r2SCAN+rVV10 run on BaMo3Te3 [P63/m] finished: ε_2 at 0.5 eV excluding the intraband (Drude) term = 10, ε_2 at 0.75 eV excluding the intraband (Drude) term = 5.6, ε_2 at 1 eV excluding the intraband (Drude) term = 4.5, ε_2 at 1.25 eV excluding the intraband (Drude) term = 2.7, ε_2 at 1.5 eV excluding the intraband (Drude) term = 4.1, ε_2 at 2 eV excluding the intraband (Drude) term = 8.1
r²SCAN run on Sc2RuC2 [P4/mbm] finished: ε_2 at 0.5 eV excluding the intraband (Drude) term = 35, ε_2 at 0.75 eV excluding the intraband (Drude) term = 38, ε_2 at 1 eV excluding the intraband (Drude) term = 18, ε_2 at 1.25 eV excluding the intraband (Drude) term = 12, ε_2 at 1.5 eV excluding the intraband (Drude) term = 10, ε_2 at 2 eV excluding the intraband (Drude) term = 13
r²SCAN run on Ca2Pt3GaSi4 [P-4m2] finished: ε_2 at 0.5 eV excluding the intraband (Drude) term = 69, ε_2 at 0.75 eV excluding the intraband (Drude) term = 37, ε_2 at 1 eV excluding the intraband (Drude) term = 23, ε_2 at 1.25 eV excluding the intraband (Drude) term = 19, ε_2 at 1.5 eV excluding the intraband (Drude) term = 18, ε_2 at 2 eV excluding the intraband (Drude) term = 11
r²SCAN run on ZrAg2 [P6/mmm] finished: ε_2 at 3 eV excluding the intraband (Drude) term = 9.1, ε_2 at 5 eV excluding the intraband (Drude) term = 7.9
r²SCAN run on Hf4NbPd3 [P4/mmm] finished: ε_2 at 3 eV excluding the intraband (Drude) term = 7.4, ε_2 at 5 eV excluding the intraband (Drude) term = 11
r²SCAN run on SrMgIn [C2/m] finished: ε_2 at 0.5 eV excluding the intraband (Drude) term = 36, ε_2 at 0.75 eV excluding the intraband (Drude) term = 38, ε_2 at 1 eV excluding the intraband (Drude) term = 24, ε_2 at 1.25 eV excluding the intraband (Drude) term = 25, ε_2 at 1.5 eV excluding the intraband (Drude) term = 30, ε_2 at 2 eV excluding the intraband (Drude) term = 17
r²SCAN run on Sc3Ir4Sn [R-3m] finished: ε_2 at 3 eV excluding the intraband (Drude) term = 9.7, ε_2 at 5 eV excluding the intraband (Drude) term = 15
r²SCAN run on SrPdP [P63/mmc] finished: ε_2 at 0.5 eV excluding the intraband (Drude) term = 0.22, ε_2 at 0.75 eV excluding the intraband (Drude) term = 4.3, ε_2 at 1 eV excluding the intraband (Drude) term = 23, ε_2 at 1.25 eV excluding the intraband (Drude) term = 5.5, ε_2 at 1.5 eV excluding the intraband (Drude) term = 2.9, ε_2 at 2 eV excluding the intraband (Drude) term = 10
r²SCAN run on Ni2RuIrAl4 [R-3m] finished: ε_2 at 3 eV excluding the intraband (Drude) term = 10, ε_2 at 5 eV excluding the intraband (Drude) term = 5.5
r²SCAN run on YCu2Sn [P6_3/mmc] finished: ε_2 at 3 eV excluding the intraband (Drude) term = 19, ε_2 at 5 eV excluding the intraband (Drude) term = 8.3
r²SCAN run on V12MoRu3 [P4/mmm] finished: ε_2 at 0.5 eV excluding the intraband (Drude) term = 84, ε_2 at 0.75 eV excluding the intraband (Drude) term = 60, ε_2 at 1 eV excluding the intraband (Drude) term = 47, ε_2 at 1.25 eV excluding the intraband (Drude) term = 37, ε_2 at 1.5 eV excluding the intraband (Drude) term = 40, ε_2 at 2 eV excluding the intraband (Drude) term = 34
r²SCAN run on Sn5AsP4 [Immm] finished: ε_2 at 3 eV excluding the intraband (Drude) term = 20, ε_2 at 5 eV excluding the intraband (Drude) term = 3.8
r²SCAN run on Zr5TiPd4 [P4/mmm] finished: ε_2 at 0.5 eV excluding the intraband (Drude) term = 120, ε_2 at 0.75 eV excluding the intraband (Drude) term = 73, ε_2 at 1 eV excluding the intraband (Drude) term = 48, ε_2 at 1.25 eV excluding the intraband (Drude) term = 31, ε_2 at 1.5 eV excluding the intraband (Drude) term = 25, ε_2 at 2 eV excluding the intraband (Drude) term = 14
r²SCAN run on NiTeSe2 [R-3m] finished: ε_2 at 0.5 eV excluding the intraband (Drude) term = 60, ε_2 at 0.75 eV excluding the intraband (Drude) term = 50, ε_2 at 1 eV excluding the intraband (Drude) term = 59, ε_2 at 1.25 eV excluding the intraband (Drude) term = 40, ε_2 at 1.5 eV excluding the intraband (Drude) term = 20, ε_2 at 2 eV excluding the intraband (Drude) term = 15
r²SCAN run on La2Pd6As [R-3m] finished: ε_2 at 0.5 eV excluding the intraband (Drude) term = 61, ε_2 at 0.75 eV excluding the intraband (Drude) term = 32, ε_2 at 1 eV excluding the intraband (Drude) term = 16, ε_2 at 1.25 eV excluding the intraband (Drude) term = 12, ε_2 at 1.5 eV excluding the intraband (Drude) term = 14, ε_2 at 2 eV excluding the intraband (Drude) term = 16
r²SCAN run on CsCl-type RhBe finished: ε_2 at 3 eV excluding the intraband (Drude) term = 9.7, ε_2 at 5 eV excluding the intraband (Drude) term = 6.9
r2SCAN+rVV10 run on La3PI3 [I4132] finished: ε_2 at 0.5 eV excluding the intraband (Drude) term = 30, ε_2 at 0.75 eV excluding the intraband (Drude) term = 14, ε_2 at 1 eV excluding the intraband (Drude) term = 18, ε_2 at 1.25 eV excluding the intraband (Drude) term = 11, ε_2 at 1.5 eV excluding the intraband (Drude) term = 6.3, ε_2 at 2 eV excluding the intraband (Drude) term = 2.5
r²SCAN run on MgHf [P4/nmm] finished: ε_2 at 3 eV excluding the intraband (Drude) term = 15, ε_2 at 5 eV excluding the intraband (Drude) term = 4.9
r²SCAN run on BaAg2ZnGa [Imm2] finished: ε_2 at 3 eV excluding the intraband (Drude) term = 4.8, ε_2 at 5 eV excluding the intraband (Drude) term = 4.7
r²SCAN run on Hf3SnN2 [P63/mmc] finished: ε_2 at 3 eV excluding the intraband (Drude) term = 12, ε_2 at 5 eV excluding the intraband (Drude) term = 6.2
r²SCAN run on Nd2MoC2 [P4_2/mnm] finished: ε_2 at 0.5 eV excluding the intraband (Drude) term = 35, ε_2 at 0.75 eV excluding the intraband (Drude) term = 39, ε_2 at 1 eV excluding the intraband (Drude) term = 39, ε_2 at 1.25 eV excluding the intraband (Drude) term = 25, ε_2 at 1.5 eV excluding the intraband (Drude) term = 22, ε_2 at 2 eV excluding the intraband (Drude) term = 14
r²SCAN run on La3Rh2AgIn3 [P-62m] finished: ε_2 at 0.5 eV excluding the intraband (Drude) term = 60, ε_2 at 0.75 eV excluding the intraband (Drude) term = 37, ε_2 at 1 eV excluding the intraband (Drude) term = 27, ε_2 at 1.25 eV excluding the intraband (Drude) term = 25, ε_2 at 1.5 eV excluding the intraband (Drude) term = 28, ε_2 at 2 eV excluding the intraband (Drude) term = 20
r²SCAN run on Ca2PtZn3Ga4 [P-4m2] finished: ε_2 at 3 eV excluding the intraband (Drude) term = 10, ε_2 at 5 eV excluding the intraband (Drude) term = 6.1
r²SCAN run on Ca3Pd9AuB2 [P-3m1] finished: ε_2 at 3 eV excluding the intraband (Drude) term = 8.6, ε_2 at 5 eV excluding the intraband (Drude) term = 4.4